DFT results

formula; space group; case; method; remark; result; experiment
As2Se3; C2/m; 2D form, layer count 2; PBE+D3(BJ); -; "average nearest-neighbor distance 2.529 Å; thickness d from the bottommost to the topmost atom 12.44 Å; average spacing between adjacent layers 6.622 Å"; -
InGa2AlP4; Cm; (0 1 0) face, film 5.9 angstroms in thickness; DFT-PBEsol; -; surface energy σ 0.79 J/m^2; -
Sb2SeTe2; R3m; 2D form, layer count 2; LAK; doubtful; electron affinity χ 3.79 eV; -
MoPtNi; Imm2; (1 0 0) face, film 4.0 angstroms in thickness; DFT-PBE; doubtful: it includes the strain energy of another functional's geometry; surface energy σ 2.56 J/m^2; -
Ba2CaHf2ZrO9; Amm2; -; DFT-PBEsol; doubtful: the cell and its end members may not have kept one structure; mixing energy relative to Ba2CaHf3O9 and Ba2CaZr3O9 in the Amm2 structure 0.33 meV/atom; -
Li2AgCd; F-43m; (1 1 0) face, film 9.1 angstroms in thickness; SevenNet-0 (machine-learned potential); -; surface energy σ 0.57 J/m^2; -
Al5PAs3Sb; Imm2; -; PBE+D3(BJ); -; calculated band gap Eg 1.14 eV; -
InGa5Al2N8; I-4m2; point defect Al(Ga) (q = 0) (site 1 of 2), calculated in a cell of 32 atoms; DFT-PBEsol; -; "mean outward displacement of first-shell atoms from the defect site -0.045 Å; maximum change in position of a host atom 0.046 Å"; -
Bi2O2Se; I4/mmm; point defect Se(Bi) (q = 0), calculated in a cell of 25 atoms; DFT-PBEsol; -; "mean outward displacement of first-shell atoms from the defect site -0.047 Å; maximum change in position of a host atom 0.179 Å"; -
fcc NiH; -; (1 1 0) face, film 3.9 angstroms in thickness; DFT-PBEsol; -; WF 4.51 eV; -
Na2Au; I4/mcm; point defect Ag(Na), sublattice concentration 1/16; MACE-MPA-0 (machine-learned potential); -; energy of substitution 0.36 eV; -
rutile (TiO2); -; (1 0 0) face, film 4.6 angstroms in thickness; DFT-PBEsol; -; surface energy σ 0.76 J/m^2; TiO2 (rutile, P42/mnm): mean surface energy 2.2 J/m² (anhydrous surface)
MoAl12; Im-3; (0 0 1) face, film 3.8 angstroms in thickness; DFT-PBEsol; -; "average nearest-neighbor distance 2.668 Å; geometric slab thickness excluding atomic radii 2.733 Å; shortest interatomic contact 2.649 Å"; -
Ga2AlAsNP; C222_1; -; PET-OMAD-S (machine-learned potential); -; enthalpy of formation -0.46 eV per atom; -
CsMgCl3; -; (11-20) slab, film thickness ~7 Å, plane indexed on the ordered lattice; PBE0@PBE; -; E_vac − E_VBM 8.19 eV; -
SnSSe; I41md; neutral H interstitial, 24-atom cell, from the pure elements; AM05; doubtful: it includes the strain energy of another functional's geometry; E_f 0.33 eV; -
C; R-3m; 2D form, layer count 4; optB86b-vdW; -; energy of cleavage 0.45 J/m^2; -
Sn2Te3Se; -; 2D form; r2SCAN+D3(BJ); -; WF 5.35 eV; -
Ni2ZrTiO6; R3; point defect Li(Ni) (site 1 of 2), sublattice concentration 1/8; DFT-PBE; -; largest local spin magnetic moment μ_spin 1.461 Bohr magnetons; -
rocksalt ScSb; -; (0 0 1) face, film 17.7 angstroms in thickness; DFT-PBE; -; calculated band gap Eg 0.00 eV; -
MgZn3Si4N8; P1; -; DFT-PBEsol; -; average volume per atom 10.4 Å³ per atom; -
GeSi3O8; P2/m; -; HSE06@PBE; -; calculated band gap Eg 5.50 eV; -
Si4Ge3Sn; P3m1; neutral Si-on-Sn antisite, 32-atom cell, from the pure elements; DFT-PBEsol; -; E_f -0.40 eV; -
AlGaBN3; Pm; -; DFT-r2SCAN; -; average volume per atom 9.1 Å³ per atom; -